a free-standing (010) film of 4 cation layers cut from monoclinic (P21/c) Hf0.5Zr0.5O2, Hf and Zr in alternate planes, bare by one-shot HSE06 on r²SCAN+rVV10 orbitals and geometries (remark: not checked against measurements; the film left that phase as it relaxed, and what it became depends on the search; the k-mesh can miss a band edge) => ionisation energy (mean of both faces) 9.14 eV, electron affinity (mean of both faces) 3.54 eV, calculated band gap (counting any surface states) 5.6 eV
slab model of the tetragonal HfO₂ (110) surface (P42/nmc, free-standing, 6 cation layers), orientation referred to a 3.6 Å × 3.6 Å × 5.2 Å cell, 2×1 periodic cell, uncovered faces, symmetry kept fixed by one-shot HSE06 on r²SCAN+rVV10 orbitals and geometries (remark: not checked against measurements; keeps its phase only while its symmetry is held; the k-mesh can miss a band edge) => ionisation energy (mean of both faces) 8.28 eV, electron affinity (mean of both faces) 3.10 eV, calculated band gap (counting any surface states) 5.2 eV
M-phase (P21/c) ZrO₂ (100) film with 4 layers of metal ions and vacuum on both sides, unpassivated by one-shot HSE06 on r²SCAN+rVV10 orbitals and geometries (remark: not checked against measurements; the k-mesh can miss a band edge) => ionisation energy (mean of both faces) 8.27 eV, electron affinity (mean of both faces) 3.12 eV, calculated band gap (counting any surface states) 5.2 eV